Calculated properties

SrPdSn2 in R-3m, #166 was studied in r2SCAN, where its nearest-neighbour Pd–Sn distance equals 2.75 angstrom and its nearest-neighbour Sr–Sn distance equals 3.37 angstrom. Within r2SCAN, Zr10RhSnSb4 in I422, #97 is found to have a nearest-neighbour Rh–Sn distance of 2.79 angstrom, a minimum Zr–Zr interatomic distance of 2.79 angstrom, a nearest-neighbour Zr–Rh distance of 2.91 angstrom and a nearest-neighbour Zr–Sb distance of 2.93 angstrom. Within r2SCAN, Zn6Ga8Sn in R-3, #148 is found to have a nearest-neighbour Zn–Ga distance of 2.61 angstrom and a nearest-neighbour Ga–Sn distance of 2.96 angstrom. La2Pd3AgGa4 in P-4m2 was studied in r2SCAN, where its nearest-neighbour Pd–Ga distance equals 2.49 angstrom, its nearest-neighbour Ag–Ga distance equals 2.58 angstrom and its nearest-neighbour La–Ga distance equals 3.34 angstrom.